First-principles data

According to r2SCAN+rVV10, Fe$_2$W (Fd$\bar{3}$m) has a volume of 12.7 Å^3/atom.

According to revTPSS, TaWSi2C4 (P3m1) has a volume of 11.8 Å^3/atom.